Relaxed structures from a DFT study of an ordered monolayer of the thiol C6H6S (R-SH → RS* + ½ H2, R = phenyl) on bare WC(0001), ending in W

They can include metastable forms, forms that only their symmetry keeps from distorting, and reference structures, such as a clean host or a free molecule. Many lattices were held, and may come from another functional. Learned potentials proposed many of the starting structures, and made any amorphous part.

A slab (30 C, 10 H, 2 S and 24 W atoms), relaxed in rev-vdW-DF2 with the first 18 atoms held:
66
Lattice="-7.5529 -4.3607 0 2.5176 -4.3607 0 0 0 36" pbc="T T F"
W -5.035 -5.814 1
W -2.518 -4.361 1
W -5.035 -2.907 1
W 0 -2.907 1
W -2.518 -1.454 1
W 0 0 1
C -3.357 -5.814 2.416
C -5.875 -4.361 2.416
C -0.839 -4.361 2.416
C -3.357 -2.907 2.416
C 1.678 -2.907 2.416
C -0.839 -1.454 2.416
W -5.035 -5.814 3.833
W -2.518 -4.361 3.833
W -5.035 -2.907 3.833
W 0 -2.907 3.833
W -2.518 -1.454 3.833
W 0 0 3.833
C -3.357 -5.814 5.258
C -5.874 -4.361 5.258
C -0.838 -4.361 5.258
C -3.357 -2.908 5.262
C 1.679 -2.908 5.262
C -0.839 -1.454 5.258
W -2.52 -7.268 6.682
W -5.035 -5.813 6.682
W -2.516 -4.362 6.682
W -0.001 -2.908 6.684
W -2.517 -1.453 6.683
W 0.001 -0.002 6.683
C -3.358 -5.811 8.12
C -5.875 -4.361 8.12
C -0.838 -4.363 8.121
C -3.357 -2.908 8.133
C 1.678 -2.908 8.134
C -0.841 -1.454 8.121
W -2.536 -7.266 9.496
W -5.026 -5.795 9.498
W 0.01 -5.799 9.499
W -2.507 -4.377 9.497
W -0.017 -2.908 9.497
W 0.01 -0.019 9.497
S -5.85 -7.268 11.242
S -3.371 -2.925 11.245
C -3.44 -2.957 13.046
C 1.593 -2.969 13.041
H -2.957 -6.586 13.088
H 1.212 -5.099 13.061
H -1.419 -3.711 13.238
H -5.581 -5.209 13.253
C -2.102 -6.924 13.682
C 1.338 -4.193 13.664
C -5.779 -6.153 13.771
C -2.325 -3.396 13.766
C -2.162 -6.973 15.077
C 1.259 -4.233 15.057
C -5.859 -6.21 15.165
C -2.401 -3.438 15.159
H -3.083 -6.669 15.581
H 1.063 -5.187 15.553
H -5.719 -5.294 15.745
H -1.537 -3.788 15.729
C 1.439 -3.065 15.807
C -3.575 -3.05 15.814
H -3.631 -3.093 16.904
H 1.383 -3.103 16.898

A slab (30 C, 10 H, 2 S and 24 W atoms), relaxed in rev-vdW-DF2 with the first 18 atoms held:
66
Lattice="-5.0353 5.8142 0 -5.0353 -2.9071 0 0 0 36" pbc="T T F"
W -2.518 -1.453 1
W -5.035 0 1
W 0 0 1
W -7.553 1.454 1
W -2.518 1.454 1
W -5.035 2.907 1
C -5.875 -1.453 2.416
C -3.357 0 2.416
C -5.875 1.454 2.416
C -8.392 2.907 2.416
C -3.357 2.907 2.416
C -5.875 4.361 2.416
W -2.518 -1.453 3.833
W -5.035 0 3.833
W 0 0 3.833
W -7.553 1.454 3.833
W -2.518 1.454 3.833
W -5.035 2.907 3.833
C -5.874 -1.451 5.261
C -3.357 -0.001 5.261
C -5.874 1.455 5.26
C -8.392 2.909 5.259
C -3.356 2.908 5.257
C -5.873 4.36 5.259
W -2.517 -1.454 6.687
W -5.035 -0.001 6.688
W -0.001 0 6.684
W -7.553 1.455 6.684
W -2.519 1.456 6.686
W -5.037 2.911 6.687
C -5.878 -1.45 8.132
C -3.36 0 8.135
C -5.874 1.456 8.132
C -8.39 2.914 8.099
C -3.354 2.9 8.106
C -5.877 4.358 8.139
W -2.547 -1.454 9.507
W -5.034 -0.007 9.508
W -7.598 1.459 9.498
W -2.518 1.457 9.498
W -10.054 2.909 9.501
W -5.001 2.918 9.507
S -5.89 1.49 11.237
S -1.649 -0.005 11.297
C -6.139 1.567 13.017
H -2.438 2.774 13.018
H -9.458 3.219 13.041
C -1.536 0.076 13.08
H -4.858 3.294 13.236
H -3.671 -0.149 13.367
C -6.975 0.628 13.625
C -0.281 0.251 13.673
C -5.494 2.565 13.747
C -2.699 -0.018 13.853
C -7.161 0.692 15.006
C -5.231 -2.572 15.065
C -5.691 2.616 15.129
C -2.598 0.069 15.241
H -4.25 -2.445 15.532
H -2.772 2.867 15.492
H -5.205 3.402 15.71
H -3.506 0.009 15.848
C -1.349 0.246 15.849
C -6.52 1.683 15.757
H -6.671 1.73 16.839
H -1.278 0.315 16.937

A slab (30 C, 10 H, 2 S and 24 W atoms), relaxed in rev-vdW-DF2 with the first 18 atoms held:
66
Lattice="-5.0353 5.8142 0 -5.0353 -2.9071 0 0 0 36" pbc="T T F"
W -2.518 -1.453 1
W -5.035 0 1
W 0 0 1
W -7.553 1.454 1
W -2.518 1.454 1
W -5.035 2.907 1
C -5.875 -1.453 2.416
C -3.357 0 2.416
C -5.875 1.454 2.416
C -8.392 2.907 2.416
C -3.357 2.907 2.416
C -5.875 4.361 2.416
W -2.518 -1.453 3.833
W -5.035 0 3.833
W 0 0 3.833
W -7.553 1.454 3.833
W -2.518 1.454 3.833
W -5.035 2.907 3.833
C -5.875 -1.451 5.259
C -3.355 -0.001 5.259
C -5.875 1.453 5.262
C -8.391 2.908 5.26
C -3.356 2.91 5.261
C -5.874 4.361 5.258
W -2.519 -1.45 6.688
W -5.034 0 6.688
W -0.001 0.001 6.683
W -7.552 1.454 6.689
W -2.518 1.454 6.684
W -5.035 2.91 6.687
C -5.879 -1.449 8.097
C -3.356 -0.002 8.141
C -5.878 1.456 8.136
C -8.391 2.91 8.132
C -3.357 2.912 8.133
C -5.871 4.354 8.107
W -5.058 0.003 9.505
W -0.044 0.003 9.494
W -7.557 1.448 9.512
W -2.492 1.46 9.502
W -5.035 2.911 9.498
W -7.52 4.371 9.509
S -8.439 2.943 11.249
S -4.183 1.435 11.299
H -0.805 -0.314 12.738
H -6.498 0.748 12.846
C -8.783 3.04 13.016
C -4.409 1.241 13.065
H -2.345 1.674 13.527
H -6.737 3.518 13.519
C -5.046 5.702 13.466
C -5.676 0.908 13.551
C -3.333 1.443 13.933
C -7.745 3.336 13.899
C -0.261 -0.078 14.838
C -5.87 0.807 14.928
H -1.274 -0.26 15.2
H -6.865 0.577 15.311
C -3.542 1.332 15.31
C -8.012 3.365 15.269
C -9.301 3.109 15.739
C -4.808 1.021 15.81
H -2.705 1.484 15.996
H -7.2 3.571 15.97
H -9.506 3.135 16.812
H -4.965 0.937 16.888

A slab (33 C, 10 H, 2 S and 28 W atoms), relaxed in rev-vdW-DF2 with the first 21 atoms held:
73
Lattice="-7.5529 -7.2678 0 2.5176 -4.3607 0 0 0 36" pbc="T T F"
W -5.035 -8.721 1
W -2.518 -7.268 1
W -5.035 -5.814 1
W 0 -5.814 1
W -2.518 -4.361 1
W 0 -2.907 1
W 0 0 1
C -3.357 -8.721 2.416
C -5.874 -7.268 2.416
C -0.839 -7.268 2.416
C -3.357 -5.814 2.416
C -0.839 -4.361 2.416
C 1.678 -2.907 2.416
C -0.839 -1.454 2.416
W -5.035 -8.721 3.833
W -2.518 -7.268 3.833
W -5.035 -5.814 3.833
W 0 -5.814 3.833
W -2.518 -4.361 3.833
W 0 -2.907 3.833
W 0 0 3.833
C -3.356 -8.723 5.26
C -5.876 -7.267 5.259
C -0.84 -7.267 5.26
C -3.356 -5.814 5.264
C -0.84 -4.36 5.26
C 1.679 -2.909 5.26
C -0.841 -1.454 5.264
W -5.036 -8.721 6.682
W -2.518 -7.269 6.685
W -5.035 -5.816 6.685
W -0.002 -5.813 6.686
W -2.518 -4.358 6.686
W 0.001 -2.908 6.686
W 0.001 -0.001 6.686
C -3.359 -8.718 8.121
C -5.871 -7.274 8.118
C -0.844 -7.265 8.124
C -3.359 -5.816 8.138
C -0.839 -4.354 8.124
C 1.676 -2.903 8.121
C -0.837 -1.452 8.138
W -5.007 -11.593 9.506
W -5.025 -8.739 9.471
W -2.513 -7.284 9.507
W -5.077 -5.821 9.506
W -0.019 -5.811 9.497
W -2.511 -4.343 9.498
W 0.012 -2.918 9.508
S -3.336 -5.806 11.237
S -0.857 -1.465 11.234
C -3.447 -5.768 13.032
C -0.844 -1.349 13.028
H -0.379 -5.031 13.086
H -3.021 -3.649 13.101
H -6.353 -9.302 13.196
H -3.863 -7.884 13.189
C -3.716 -6.945 13.733
C 0.506 -5.298 13.674
C -3.229 -4.552 13.684
C 0.308 -1.698 13.735
C -3.774 -6.895 15.126
C 0.498 -5.233 15.069
C -3.289 -4.519 15.079
C 0.285 -1.626 15.129
H -0.411 -4.911 15.584
H -3.122 -3.572 15.599
H -6.378 -9.175 15.697
H -3.972 -7.81 15.689
C -3.561 -5.687 15.799
C -0.875 -1.216 15.795
H -3.601 -5.657 16.89
H -0.888 -1.168 16.887

A slab (33 C, 10 H, 2 S and 28 W atoms), relaxed in rev-vdW-DF2 with the first 21 atoms held:
73
Lattice="-5.0353 5.8142 0 -2.5176 -7.2678 0 0 0 36" pbc="T T F"
W -2.518 -4.361 1
W -5.035 -2.907 1
W -2.518 -1.454 1
W -5.035 0 1
W 0 0 1
W -2.518 1.454 1
W -5.035 2.907 1
C -3.357 -5.814 2.416
C -3.357 -2.907 2.416
C -5.875 -1.454 2.416
C -0.839 -1.454 2.416
C -3.357 0 2.416
C -5.875 1.454 2.416
C -3.357 2.907 2.416
W -2.518 -4.361 3.833
W -5.035 -2.907 3.833
W -2.518 -1.454 3.833
W -5.035 0 3.833
W 0 0 3.833
W -2.518 1.454 3.833
W -5.035 2.907 3.833
C -3.357 -5.816 5.262
C -3.356 -2.902 5.263
C -5.877 -1.453 5.261
C -0.842 -1.452 5.269
C -3.353 -0.003 5.268
C -5.873 1.454 5.259
C -3.355 2.907 5.261
W -2.518 -4.358 6.678
W -5.034 -2.905 6.68
W -2.517 -1.452 6.7
W -5.036 -0.003 6.681
W -0.002 -0.001 6.688
W -2.515 1.452 6.687
W -5.036 2.907 6.682
C -3.356 -5.821 8.123
C -3.359 -2.903 8.131
C -5.884 -1.465 8.115
C -5.878 1.456 8.103
C -3.353 2.911 8.112
C -0.841 -1.454 8.158
C -3.354 0.003 8.154
W -2.519 -4.374 9.458
W -5.025 -2.922 9.47
W -7.521 -1.424 9.518
W -5.093 0.009 9.479
W -2.491 1.514 9.51
W -5.015 2.883 9.489
W -2.541 -1.487 9.59
S -3.462 0.108 11.214
S -0.709 -1.536 11.259
H -1.862 -3.901 12.451
C -1.017 -1.981 12.979
C -3.684 0.19 12.987
H -4.672 -1.73 13.101
H -2.735 2.127 13.09
C -1.601 -3.217 13.267
C -4.32 -0.856 13.659
H -0.185 -0.133 13.729
C -3.221 1.326 13.656
C -0.642 -1.093 13.988
C -1.831 -3.558 14.598
H -2.284 -4.526 14.834
C -4.486 -0.758 15.04
C -3.401 1.409 15.038
C -0.876 -1.452 15.319
C -1.47 -2.678 15.624
H -4.973 -1.574 15.581
H -3.054 2.297 15.573
C -4.027 0.37 15.729
H -0.6 -0.76 16.119
H -1.649 -2.952 16.666
H -4.161 0.438 16.811

A slab (33 C, 10 H, 2 S and 28 W atoms), relaxed in rev-vdW-DF2 with the first 21 atoms held:
73
Lattice="-7.5529 -7.2678 0 2.5176 -4.3607 0 0 0 36" pbc="T T F"
W -5.035 -8.721 1
W -2.518 -7.268 1
W -5.035 -5.814 1
W 0 -5.814 1
W -2.518 -4.361 1
W 0 -2.907 1
W 0 0 1
C -3.357 -8.721 2.416
C -5.874 -7.268 2.416
C -0.839 -7.268 2.416
C -3.357 -5.814 2.416
C -0.839 -4.361 2.416
C 1.678 -2.907 2.416
C -0.839 -1.454 2.416
W -5.035 -8.721 3.833
W -2.518 -7.268 3.833
W -5.035 -5.814 3.833
W 0 -5.814 3.833
W -2.518 -4.361 3.833
W 0 -2.907 3.833
W 0 0 3.833
C -3.356 -8.723 5.267
C -5.874 -7.269 5.272
C -0.841 -7.267 5.265
C -3.361 -5.812 5.266
C -0.838 -4.359 5.271
C 1.677 -2.908 5.268
C -0.84 -1.454 5.269
W -5.032 -8.724 6.688
W -2.519 -7.265 6.681
W -5.035 -5.817 6.689
W 0.002 -5.813 6.686
W -2.521 -4.357 6.684
W 0 -2.909 6.689
W 0.002 -0.002 6.689
C -3.336 -8.724 8.135
C -0.849 -7.251 8.117
C -3.361 -5.814 8.12
C 1.67 -2.908 8.124
C -0.831 -1.456 8.125
C -5.867 -7.274 8.16
C -0.838 -4.356 8.159
W -5 -8.767 9.503
W -2.524 -7.265 9.477
W -5.003 -5.794 9.53
W 0.038 -5.833 9.506
W 2.485 -4.35 9.503
W -2.589 -4.34 9.491
W 0.007 -2.891 9.508
S -5.983 -7.57 11.312
S -1.013 -4.581 11.275
H -3.141 -7.387 11.92
C -5 -6.316 12.249
C -3.643 -6.583 12.488
C -0.486 -3.313 12.491
H 1.578 -3.939 12.601
H -2.524 -2.626 12.645
H -4.229 -9.57 12.861
C -3.174 -9.767 13.061
C 0.791 -3.338 13.061
C -1.529 -2.597 13.099
C -2.974 -5.913 13.512
H -1.916 -6.12 13.691
C -2.505 -9.125 14.103
C 1.028 -2.607 14.23
C -3.663 -5.006 14.324
C -1.281 -1.881 14.267
H -5.532 -9.898 14.685
H -3.048 -8.422 14.738
H 0.428 -5.68 14.741
C 0 -1.879 14.834
H -3.14 -4.497 15.137
H 0.192 -1.319 15.752

A slab (33 C, 10 H, 2 S and 28 W atoms), relaxed in rev-vdW-DF2 with the first 21 atoms held:
73
Lattice="-7.5529 -7.2678 0 2.5176 -4.3607 0 0 0 36" pbc="T T F"
W -5.035 -8.721 1
W -2.518 -7.268 1
W -5.035 -5.814 1
W 0 -5.814 1
W -2.518 -4.361 1
W 0 -2.907 1
W 0 0 1
C -3.357 -8.721 2.416
C -5.874 -7.268 2.416
C -0.839 -7.268 2.416
C -3.357 -5.814 2.416
C -0.839 -4.361 2.416
C 1.678 -2.907 2.416
C -0.839 -1.454 2.416
W -5.035 -8.721 3.833
W -2.518 -7.268 3.833
W -5.035 -5.814 3.833
W 0 -5.814 3.833
W -2.518 -4.361 3.833
W 0 -2.907 3.833
W 0 0 3.833
C -3.36 -8.721 5.26
C -5.874 -7.266 5.26
C -0.839 -7.269 5.26
C -3.36 -5.818 5.258
C -0.838 -4.36 5.259
C 1.678 -2.907 5.265
C -0.836 -1.453 5.262
W -5.035 -8.717 6.69
W -7.551 -7.267 6.69
W -2.52 -7.271 6.68
W -5.035 -5.812 6.687
W 0 -5.812 6.682
W -2.518 -4.364 6.675
W -0.003 -2.906 6.694
C -5.868 -10.173 8.133
C -3.365 -8.725 8.132
C -0.829 -7.282 8.121
C -5.868 -7.246 8.129
C -3.356 -5.825 8.124
C -0.851 -4.365 8.105
C -0.842 -1.45 8.138
W -5.05 -8.688 9.507
W -7.536 -7.251 9.504
W -2.508 -7.29 9.483
W -5.014 -5.796 9.537
W -0.011 -5.832 9.482
W -2.511 -4.393 9.514
W -0.027 -2.923 9.538
S -5.822 -10.191 11.284
C -4.15 -4.185 11.33
S -1.734 -2.631 11.431
H -2.16 -7.51 11.451
C -2.739 -4.115 11.78
H -3.492 -9.516 11.995
C -4.924 -5.27 11.962
C -2.195 -5.066 12.652
C -4.321 -6.163 12.853
H -1.144 -4.957 12.931
C 1.311 -2.986 13.043
H 1.207 -5.143 13.118
H -6.279 -8.116 13.196
C -2.966 -6.099 13.185
H -4.946 -6.905 13.347
C -6.36 -9.056 13.744
C 1.115 -4.21 13.681
H -2.523 -6.825 13.871
C 0.807 -4.227 15.043
C 0.935 -1.814 15.115
H 0.643 -5.186 15.542
H -6.689 -8.143 15.668
C 0.737 -3.034 15.767
H 0.522 -3.055 16.838

A slab (18 C, 5 H, 1 S and 16 W atoms), relaxed in rev-vdW-DF2 with the first 12 atoms held:
40
Lattice="-5.0353 -2.9071 0 2.5176 -4.3607 0 0 0 36" pbc="T T F"
W -2.518 -4.361 1
W 0 -2.907 1
W -2.518 -1.454 1
W 0 0 1
C -0.839 -4.361 2.416
C -3.357 -2.907 2.416
C 1.678 -2.907 2.416
C -0.839 -1.454 2.416
W -2.518 -4.361 3.833
W 0 -2.907 3.833
W -2.518 -1.454 3.833
W 0 0 3.833
C -0.84 -4.361 5.271
C -3.359 -2.904 5.266
C 1.676 -2.905 5.267
C -0.839 -1.454 5.271
W -0.002 -5.813 6.689
W -2.52 -4.36 6.682
W -5.034 -2.906 6.681
W 0.003 -2.912 6.683
C -3.369 -2.883 8.123
C 1.679 -2.915 8.133
C -0.822 -1.45 8.142
C -0.832 -4.369 8.151
W -2.567 -4.344 9.475
W -5.009 -2.922 9.515
W 0.039 -2.897 9.545
W -2.5 -1.476 9.53
C -0.803 -1.634 11.246
S -1.15 -4.459 11.362
H -1.939 -1.671 11.453
H 2.024 -3.804 11.583
C -0.26 -2.927 11.797
C -0.098 -0.457 11.823
C -4.303 -3.458 12.925
C 0.446 -2.938 13.022
H -3.868 -2.535 13.324
H 0.564 -3.892 13.543
C 0.963 -1.777 13.576
H -3.515 -4.722 14.513

A slab (18 C, 5 H, 1 S and 16 W atoms), relaxed in rev-vdW-DF2 with the first 12 atoms held:
40
Lattice="-5.0353 2.9071 0 0 -5.8142 0 0 0 36" pbc="T T F"
W 0 -2.907 1
W -2.518 -1.453 1
W 0 0 1
W -2.518 1.454 1
C -0.839 -4.361 2.416
C -3.357 -2.907 2.416
C -0.839 -1.453 2.416
C -3.357 0 2.416
W 0 -2.907 3.833
W -2.518 -1.453 3.833
W 0 0 3.833
W -2.518 1.454 3.833
C -0.839 -4.361 5.265
C -3.357 -2.907 5.26
C -0.839 -1.454 5.26
C -3.357 0 5.26
W 0 -2.907 6.684
W -2.518 -1.454 6.684
W 0 0 6.684
W -2.518 1.454 6.683
C -0.839 -4.361 8.137
C -3.353 -2.901 8.122
C -0.845 -1.454 8.123
C -3.354 -0.006 8.122
W -2.518 -1.454 9.477
W -5.022 0.026 9.504
W -2.548 1.453 9.503
W -5.022 2.881 9.503
S -0.857 -4.362 11.225
C -0.865 -4.374 13.024
H -3.025 1.445 13.116
H -3.74 -1.473 13.159
C -2.092 -4.375 13.69
C -4.684 -1.474 13.712
C -2.095 -4.384 15.087
C -4.705 -1.483 15.107
H -3.049 1.43 15.621
H -3.761 -1.489 15.657
C -0.889 -4.391 15.794
H -0.898 -4.398 16.886

A slab (18 C, 5 H, 1 S and 16 W atoms), relaxed in rev-vdW-DF2 with the first 12 atoms held:
40
Lattice="-5.0353 -2.9071 0 2.5176 -4.3607 0 0 0 36" pbc="T T F"
W -2.518 -4.361 1
W 0 -2.907 1
W -2.518 -1.454 1
W 0 0 1
C -0.839 -4.361 2.416
C -3.357 -2.907 2.416
C 1.678 -2.907 2.416
C -0.839 -1.454 2.416
W -2.518 -4.361 3.833
W 0 -2.907 3.833
W -2.518 -1.454 3.833
W 0 0 3.833
C -0.84 -4.36 5.26
C -3.358 -2.904 5.26
C 1.678 -2.906 5.26
C -0.839 -1.454 5.265
W -2.519 -4.359 6.684
W -5.034 -2.906 6.686
W 0 -2.908 6.687
W -2.518 -1.454 6.687
C -0.842 -4.359 8.124
C -3.356 -2.909 8.12
C 1.676 -2.904 8.124
C -0.838 -1.457 8.143
W -2.499 -7.238 9.508
W -0.035 -5.815 9.509
W -2.51 -4.373 9.472
W 0.009 -2.921 9.513
S -0.824 -1.445 11.237
C -0.777 -1.51 13.034
H -1.657 -3.485 13.11
H -2.397 -6.819 13.179
C -1.256 -2.648 13.689
C -0.248 -0.422 13.73
C -1.198 -2.69 15.082
C -0.197 -0.482 15.125
H -1.566 -3.575 15.609
H -2.301 -6.907 15.684
C -0.671 -1.611 15.799
H -0.625 -1.652 16.89
